Simulation summary

Calculations on the reaction Rh(acac)(cod)* → Rh(acac)* + cod* on Rh(111) precovered with 5.1 O per nm² (1.57 nm² cell, acac: acetylacetonate, cod: 1,5-cyclooctadiene) with r²SCAN+rVV10//rev-vdW-DF2 (remark: the same calculation in rev-vdW-DF2 missed its lab check on clean surfaces' barriers; the barrier may be far too high, as the path may not begin at the reactant's lowest pose; any barrier to entering the layer is left out; only an estimate, as no saddle converged; the slab's lower magnetic state isn't used) yield an energy of the transition state relative to the gas-phase reactant of -0.57 eV.

Calculations on a C atom (in CHO2; bonded to H and 2 O) of reacted HCOOH (split into CHO2 (on In) and H (on O)) on surface-hydroxylated bixbyite-structured In₂O₃(111) bearing 3.4 bridge-bonded OH per nm² (adsorption density 0.56 nm⁻²) with r²SCAN on r²SCAN+rVV10 geometries (remark: other products may be lower) yield a Bader charge of C (ground state) of 1.68 e.

With rev-vdW-DF2, we obtain for the band of the bend of OH bonded to Ta (one mode per cell) at the reacting site after the step Ta-O-H* + HfCl4 → Ta-O-HfCl3* + HCl (earlier: TaCl5 binds at O-H and loses Cl as HCl, then H2O replaces the grafted group's Cl with OH, releasing HCl (four times)) on (101)-oriented alpha-cristobalite SiO₂ with 4.9 Q3 Si-OH surface sites per nm² (lateral cell size 1.6 nm²) (remark: not checked against measurements; the product may have lower forms) an infrared intensity (per cell, field normal to the surface) of 39 km/mol.

With HSE06-D3(BJ) on r²SCAN+rVV10 geometries, we obtain for one HF molecule on free-standing monolayer h-BN with a triangular 16-atom hole (ten B and six N) whose 12 rim atoms are replaced by O (in its physisorption well on the upper side, the relaxed defect's two sides differing and one being called the upper) a calculated gap between the filled and empty levels at Γ (in a periodic sheet of 112 atoms) of 6.08 eV.

With B3LYP-D4/C-PCM, we obtain for the second transition state in the aqueous cleavage of the B-N bond of B(NH2)2-NHB(NH2)2 (a cluster model of boron nitride) by HF2⁻ (3 further explicit waters, etchant at 1 mol/L, associative path; at this point: H transfer) a B-N distance (bond to the leaving group) of 1.556 Å and a magnitude of the imaginary frequency of 486 cm-1.

Calculations on Sn_Zr in monoclinic ZrO₂ (total magnetization (μB): 0 for q = 0, 1 for q = -1) with HISS (remark: one charge is never the lowest (negative U); this method missed its lab check) yield a transition level above valence band (0/-1) of 5.42 eV and a transition level below conduction band (0/-1) of 0.72 eV.

With PBEsol on HSE06 geometries, we obtain for K_Ga in β-Ga₂O₃ (defect charge +1, S = 3/2, Ga position (4 × O, d_avg = 1.84 Å), ~C1 point symmetry) (remark: a lower, rearranged state exists) a net spin on all the Ga atoms of -0.04 electrons, a net spin on all the K atoms of 0.05 electrons and a net spin on all the O atoms of 2.98 electrons.

With r2SCAN, we obtain for Si3Ge (P-4m2) with C on 1.04% of the Si sites (3.8×10²⁰ cm⁻³) (ordered alloy, periodic array of neutral dopants, site beside 4 Si, at the undoped r2SCAN lattice, site symmetry -42m, no spin-orbit coupling) (remark: not checked against measurements; another form is close in energy, and other methods may prefer it) an energy of the conduction valley at 0.33 of the way from Γ to Z relative to the band edge (undoped host) of 0.189 eV and a change on doping in the energy of the conduction valley at 0.33 of the way from Γ to Z relative to the band edge of 0.017 eV.

Calculations on an O atom (bonded to 3 In and 1 Zn; 2.65 Å from the defect) at an O vacancy (charge +2; the missing O was bonded to 3 In and 1 Zn; nearest metals In at 2.2 Å, In at 2.3 Å, Zn at 2.7 Å, In at 2.7 Å and In at 3.4 Å) in amorphous In-Zn mixed oxide with a molar In-to-Zn ratio of 5:1 with r2SCAN (remark: such values missed their lab check; a learned potential made the glass) yield a quadrupole coupling C_Q of ¹⁷O of 1.98 MHz and a field-gradient asymmetry η of 0.49.

Calculations on Cd-substituted perovskite CaTiO₃ (1 Cd on Ca sites per 8 formula units) (no residual stress, S.G. Pm) with r²SCAN+rVV10 (remark: not checked against measurements) yield a share of O in the valence band edge of 0.94, a share of Ti in the conduction band edge of 0.93 and a share of O in the conduction band edge of 0.05.

Calculations on a defect pair of a C monovacancy and Si-site vanadium in 4H-SiC (P6₃mc, no. 186) (4H polytype, charge -2, spin 1/2, on the hexagonal site of C and the quasi-cubic site of Si, about Cs symmetry, nucleus: C with 3 Si at 1.84 to 1.85 Å and 1 V at 2.12 Å, 2.12 Å from the atom with the most spin, mean of 2 alike) with r²SCAN on HSE06 geometries (remark: in a test radical the isotropic part was over 25% off the all-electron value) yield an isotropic ¹³C hyperfine coupling a of -8.44 MHz and an axial ¹³C hyperfine coupling b (A∥ = a + 2b) of 1.20 MHz.

Calculations on the gas-phase ligand exchange ZrF4 + SiH(CH3)3 → ZrHF3 + SiF(CH3)3 with r²SCAN-D4//ωB97X-D3(BJ) (remark: not checked against measurements) yield an activation enthalpy at 298 K (from separated reactants, singlet path) of 75.2 kJ/mol.

With r²SCAN+rVV10, we obtain for one Ar atom in amorphous Hf2Si2O5N2 (at one cell's lowest site, centred 2.55 Å from the nearest atom of the undisturbed glass, closest contact Ar to O 2.77 Å, at rest) (remark: a learned potential made the glass) a Bader charge of Ar of -0.02 e, a largest displacement of an atom of the glass of 0.26 Å and a strain energy of the glass of 0.23 eV.

Calculations on an extra Ta atom in amorphous W64B20N16 (relaxed from the largest voids, mean over sites) with RPBE on r²SCAN geometries (remark: the same calculation in r2SCAN missed its lab check; a learned potential made the glass; other atoms move most in some hops; single hops understate the barrier to diffusion) yield a barrier of the easiest single hop of 2.16 eV and a solution energy at the easiest hop's saddle (against bulk Ta) of 2.61 eV.

Calculations on an O vacancy with extra H near the Ga-terminated GaAs(001)/Al₂O₃ interface (0.1 Å into the amorphous Al2O3 from interface 1, the upper cation-terminated (001) face of GaAs against Al2O3) with HISS (remark: one site in one model; includes a wider rearrangement of the stack; not checked against measurements) yield a binding energy (positive if bound) relative to a free H atom (charge +1 before and after) of 1.97 eV, a binding energy (positive if bound) relative to a free H atom (charge 0 before and after) of 1.58 eV and a binding energy (positive if bound) relative to a free H atom (Fermi level at the CBM of GaAs) of 2.34 eV.

With PBEsol, we obtain for the band of the bend of SiH bonded to three Si (2 modes per cell) at the reacting site before the step Cl* + H* → HCl(g) (at neighbouring atoms of two dimers in one row (Si-Cl and Si-H)) on otherwise clean Si0.75Ge0.25(001)-2×1 (lateral cell size 2.4 nm²) (remark: not checked against measurements) an infrared intensity (per cell, field normal to the surface) of 0.0 km/mol.